Calculations on MoGeSi (I4mm, No. 107) (-1% (001) biaxial strain) with DFT-PBEsol yield a mean density of states in a window of roughly ±0.2 eV centred on E_F of 0.138 states/eV per atom, an E(ε) − E(0) of 4.148 meV atom⁻¹ and a mean biaxial stress (tension positive) of -4.673 GPa.
With DFT-PBEsol, we obtain for Al3SbP2As2 (Fmm2, No. 42) a mean density of states in a window of roughly ±0.2 eV centred on E_F of 0.203 states/eV per atom.